{"compound": "ZnY2O4", "space_group": "C2/m", "system": "Hf substituting for Y (Hf_Y) (site 2 of 2), 1-in-8 replacement", "method": "r2SCAN", "net spin magnetization integrated over the cell [μB]": 1, "largest local spin magnetic moment μ_spin [μB]": 0.055}
{"compound": "Sr4Li3AgTe4F4", "space_group": "I-42m", "method": "HSE06", "formation energy from the elements [eV atom⁻¹]": -2.38}
{"compound": "B1 niobium carbide", "system": "Cu substituting for Nb (Cu_Nb), 1-in-16 replacement", "method": "r2SCAN", "energy of substitution [eV]": 4.78}
{"compound": "NiPdHf3Si3", "space_group": "Amm2", "system": "neutral Pd on the Hf site (Pd_Hf) (next to 6 Hf, 4 Pd and 5 Si), 48 atoms/cell", "method": "PBEsol", "DOS near EF (about ±0.4 eV) [states/eV per atom]": 0.445}
{"compound": "Ga2SeS4", "space_group": "I4/m", "method": "HLE17", "calculated band gap Eg [eV]": 2.59}
{"compound": "InAlTe2S", "space_group": "Cm", "method": "r2SCAN+D3(BJ)-ATM", "formation energy from the elements [eV atom⁻¹]": -0.60}
{"compound": "ZrScSe", "space_group": "P4/nmm", "system": "(101) face, 10.4-Å-thick slab", "method": "TM", "DOS near EF (about ±0.2 eV) [states/eV per atom]": 1.080}
{"compound": "Ga4TeS3", "space_group": "Cm", "system": "freestanding sheet, number of layers: 2", "method": "PBEsol+D3(BJ)", "remark": "doubtful", "VBM depth below vacuum [eV]": 4.85}
{"compound": "Sr3CaAg8Al8", "space_group": "I4mm", "method": "r2SCAN", "DOS near EF (about ±0.4 eV) [states/eV per atom]": 0.485, "energy relative to the composition-weighted average of SrAg2Al2 and CaAg2Al2 in their P4/nmm forms [meV per atom]": 0.748}
{"compound": "Y2GeMoO8", "space_group": "I-4", "system": "Ga substituting for Ge, 1 in 4", "method": "LDA", "remark": "doubtful: it includes the strain energy of another functional's geometry", "energy of substitution [eV]": 1.99}
{"compound": "TiMn2", "space_group": "Fd-3m", "system": "neutral Mn vacancy, 24-atom cell, Mn-rich", "method": "r2SCAN", "remark": "doubtful", "formation enthalpy [eV]": 2.20}
{"compound": "Nb6Zn7", "space_group": "R-3m", "system": "W substituting for Nb (15-fold site), 1 in 24", "method": "PBEsol", "energy of substitution [eV]": 0.61}
{"compound": "Zn6NbTi5", "space_group": "Immm", "method": "r2SCAN", "DOS near EF (about ±0.4 eV) [states/eV per atom]": 0.579, "spin polarisation near the Fermi level [%]": 5.14, "largest local spin magnetic moment μ_spin [μB]": 0.850}
{"compound": "AuBi", "system": "(10-10) film, about 12 Å thick", "method": "BEEF-vdW", "DOS near EF (about ±0.2 eV) [states/eV per atom]": 0.400}
{"compound": "Rb2K2BeAs2", "system": "(11-20) film, about 8 Å thick (on the ordered crystal's own axes), with Zn for the outermost Be", "method": "HISS", "EA [eV]": 2.25}
{"compound": "Nb3Si5C8", "space_group": "P3m1", "system": "Ta substituting for Nb (Ta_Nb) (site 3 of 3), x_Ta = 8.33%", "method": "r2SCAN+SOC", "DOS near EF (about ±0.4 eV) [states/eV per atom]": 0.321}
{"compound": "Ca3SeC3", "space_group": "P-6m2", "system": "(11-20) face, 8.1-Å-thick slab", "method": "r2SCAN", "VBM depth below vacuum [eV]": 3.18}
{"compound": "Zr2La2O5Te2", "space_group": "I4/mmm", "system": "neutral missing O atom (V_O) (2-fold site), 33 atoms/cell", "method": "DD-RSH-CAM+SOC", "calculated widest gap in the density of states around EF [eV]": 2.010, "calculated gap between the highest occupied and lowest unoccupied levels [eV]": 2.010}
{"compound": "PdAu6In2", "space_group": "C2/m", "method": "HSEsol", "DOS near EF (about ±0.2 eV) [states/eV per atom]": 0.241}
{"compound": "InTlSe", "space_group": "C2/m", "system": "(100) face, 10.8-Å-thick slab", "method": "LDA", "EA [eV]": 3.46}
{"compound": "Pt2Hf2S3Se5", "system": "freestanding sheet", "method": "BEEF-vdW", "remark": "doubtful", "VBM depth below vacuum [eV]": 5.80}
{"compound": "MnCaOS", "space_group": "Cmc21", "system": "neutral missing S atom (V_S), 32 atoms/cell", "method": "DD-r2SCANH", "remark": "not the ground state", "calculated widest gap in the density of states around EF [eV]": 2.489, "calculated gap between the highest occupied and lowest unoccupied levels [eV]": 2.489, "net spin magnetization integrated over the cell [μB]": 40, "largest local spin magnetic moment μ_spin [μB]": 4.236}
{"compound": "Al3InAs4", "space_group": "P-4m2", "system": "neutral missing As atom (V_As) (site 5 of 5), 32-atom supercell, referenced to the pure elements", "method": "HSE06", "remark": "doubtful: it includes the strain energy of another functional's geometry", "formation enthalpy [eV]": 4.25}
{"compound": "Sn2Ru", "space_group": "I4/mcm", "system": "Sr substituting for Ru (Sr_Ru), 1-in-8 replacement", "method": "r2SCAN", "energy of substitution [eV]": 0.94}